Simulation summary

cristobalite-type BPO₄ [I4̄] / r²SCAN+rVV10 / magnetic moment: 0.00 μB/atom
CaPt2B [P6222], (20-21) surface / r2SCAN meta-GGA / surface energy: 1.42 J/m2
YAG (Y3Al5O12) [Ia-3d] / r2SCAN meta-GGA / electronic permittivity by r2SCAN: 3.40 [expt.: electronic permittivity = 3.5 (garnet)]
Ni₃ScSi₂ [P6/mmm] / r2SCAN meta-GGA / volume: 12.9 Å³/atom
SnZnCe [P6₃/mmc] / r2SCAN meta-GGA / bulk modulus: 62 GPa
FeCu₅O₈ [F4̄3m] / HSEsol / calculated band gap: 0.74 eV
Al₂Co₃Si [P4/mmm] / DFT (PBEsol) / magnetic moment: 0.19 μB/atom
TaTi₃N₂ [Cmcm] / r²SCAN+DMFT at 600 K / magnetic ions' share of the states at the poorer edge of the gap by DMFT, taken as 0 if there is no gap or a wide band sets it: 0.00 %